crystal; symmetry; system; functional; remark; result
rubidium peroxide(101) surface; Immm, No. 71; Rb-terminated, with 2 O beneath, from the bulk band edges; r2SCAN meta-GGA; The ionisation energy lies outside the usual range, so it may be wrong; electron affinity (EA) -0.51 eV
Cu2In2SeS3; C2, No. 5; substitutional Mg on the In site (Mg_In), in the growth regime where the defect forms most readily; r2SCAN with HSE06 band edges; -; midgap formation energy 0.37 eV
Ca3SeS2(10-10) surface; P-3m1, No. 164; terminated by a half-occupied layer of CaSe, with CaS beneath, from the bulk band edges; HSE06 hybrid DFT; -; ionization potential (IP) 5.32 eV
Y6Co2Ga(011) surface; Immm, No. 71; Ga-terminated, with Y beneath and, on the other side, Y-terminated, with Co beneath; r2SCAN meta-GGA; -; "mean surface energy γ 1.17 J/m2; directionally averaged mean tensile surface stress f 1.0 N/m"
Mg4Te3S; Pmn21; Tb on Mg's site, site 4b at 0.23 0.68 0.0; r2SCAN+rVV10 with HSE06 band edges; further charges may be stable; "0–0 transition energy for hole capture starting from charge state 0 2.62 eV; lattice relaxation energy for hole capture by the 0 charge state 0.28 eV; average vibrational quantum for hole capture by a center of charge 0 27 meV; Huang–Rhys factor (lower bound) for hole capture in the 0 charge state 10.5; classical barrier for nonradiative hole capture in charge state 0 4.87 eV; luminescence peak if a centre of charge 0 captures a hole radiatively 2.34 eV"
Ba2RuO2Se2(20-1) surface; C2/m, No. 12; Ba-terminated, with O beneath; r2SCAN meta-GGA; -; displacement of surface barium atoms away from the middle of the slab -0.26 Å
CaB4O7; Pmn21; (010) surface, ending in 2 O over CaB2, from the bulk band edges; r2SCAN meta-GGA; -; electron affinity (EA) 0.27 eV
double perovskite Ba2MgMoO6; -; Mo-on-Mg antisite (Mo_Mg); r2SCAN with HSE06 band edges; further charges may be stable; full width at half maximum of the emission band at room temperature for hole capture at charge +3 0.69 eV